## (100)-oriented orthorhombic Y2Sr2O5 surface (space group Cmce)
DFT (r2SCAN) results
E_vac − E_VBM: 2.2 eV